α-cristobalite SiO2(101) slab bearing 4.9 single silanols (≡Si-OH) per square nanometer of surface, band of the O-H stretch of OH bonded to Hf and Si (one mode per cell) at the reacting site after the step O-H* + Hf(NEtMe)4 → O-Hf(NEtMe)3* + HNEtMe, A_cell = 1.6 nm² / rev-vdW-DF2 (remark: the product may have lower forms) / mean bond distance of the stretching bonds: 0.977 angstrom
otherwise H-passivated (110) surface of Si, band of the Si-H stretch of SiH bonded to three Si (2 modes per cell) at the reacting site before the step SiH2Cl2(g) → SiH2Cl* + Cl* (at two bonded surface atoms (bare Ge and bare Ge)), A_cell = 1.3 nm² / PBEsol / mean bond distance of the stretching bonds: 1.510 angstrom